DFT results

Task: estimate the spin-polarised G₀W₀@HSE06 (with PBEsol+U's spin-orbit coupling added) result for V3Si2O8 in #64 (start: HSE06).
Answer: QP band gap E_g (G0W0/HSE06, with SOC) 1.89 eV, conduction band edge spin splitting (HSE06+G0W0 with SOC) 0.00 eV and energy of the lowest unoccupied d state above the CBM (G0W0 on HSE06, with SOC) 0.00 eV

Task: estimate the spin-polarised G₀W₀@HSE06 (with r2SCAN+U's spin-orbit coupling added) result for Na2CoGeO4 in Pmn21 (start: HSE06).
Answer: QP band gap E_g (G0W0/HSE06, with SOC) 4.13 eV, conduction band edge spin splitting (HSE06+G0W0 with SOC) 0.00 eV and energy of the lowest unoccupied d state above the CBM (G0W0 on HSE06, with SOC) 2.13 eV

Q: What does spin-polarised G₀W₀@HSE06 (with PBEsol+U's spin-orbit coupling added) give for LiNi3O4 in #12 (start: HSE06)?
A: The QP band gap E_g (G0W0/HSE06, with SOC) is 1.97 eV, the conduction band edge spin splitting (HSE06+G0W0 with SOC) is 0.66 eV and the energy of the lowest unoccupied d state above the CBM (G0W0 on HSE06, with SOC) is 0.00 eV.

Task: estimate the spin-polarised G₀W₀@HSE06 (with r2SCAN+U's spin-orbit coupling added) result for In3VO6 in #148 (start: HSE06).
Answer: QP band gap E_g (G0W0/HSE06, with SOC) 1.93 eV, conduction band edge spin splitting (HSE06+G0W0 with SOC) 0.09 eV and energy of the lowest unoccupied d state above the CBM (G0W0 on HSE06, with SOC) 1.39 eV

Task: estimate the spin-polarised G₀W₀@HSE06 (with r2SCAN+U's spin-orbit coupling added) result for CaMn2As2 in #164 (start: HSE06).
Answer: QP band gap E_g (G0W0/HSE06, with SOC) 1.23 eV, conduction band edge spin splitting (HSE06+G0W0 with SOC) 0.00 eV and energy of the lowest unoccupied d state above the CBM (G0W0 on HSE06, with SOC) 0.00 eV